Calculated properties

Calculations on Ga7P2As2Sb3 in Cm with HSE06 yield a computed widest gap near the Fermi level of 0.658 eV and a computed gap between filled and empty levels of 0.658 eV. With r²SCAN+rVV10, we obtain for C substituting for S in Cu2ZnSnS4 in I-4 (1 in 16) (remark: doubtful) a net spin moment of the cell of 0.178 μB and a largest spin moment on one atom of 0.065 μB. With LAK, we obtain for a freestanding sheet of rhombohedral CrS2 in R3m (number of layers: 2) a hole mass (harmonic mean over directions) of 2.260 m_e. With r²SCAN, we obtain for RhCuAl in Fmmm a volume of 15.8 Å³ per atom. With r²SCAN, we obtain for Fe_Mo in tetragonal Ta3Mo2Rh in P4/mmm (1 out of 8) a substitution energy of 0.64 eV. Calculations on MoNi2Si3 in R3m with r²SCAN yield a volume of 13.6 Å³ per atom. Calculations on monoclinic La6P5S in C2/m with PBEsol yield a volume of 26.4 Å³ per atom. With r²SCAN, we obtain for As substituting for Ge in ScZnGe in P63/mmc (1 in 12) a density of states within about 0.4 eV of the Fermi level of 0.252 states/eV per atom. Calculations on Hg_Ge in rhombohedral SnGe3Te4 in R3m (1 out of 12) with LAK yield a computed gap between filled and empty levels of 0.000 eV. Calculations on tetragonal HfZnGa2 in P4/mmm with PET-OMat-S (machine-learned potential) yield a bulk modulus of 99 GPa. Calculations on trigonal Ti2PtSe6 in P-31m with r²SCAN (remark: doubtful: the gap is so narrow that the bands may be inverted) yield an electron effective mass of 1.14 electron masses. Calculations on tetragonal LiInMn4Rh6 in I4/mmm with PET-OMat-S (machine-learned potential) yield a volume of 14.3 Å³ per atom.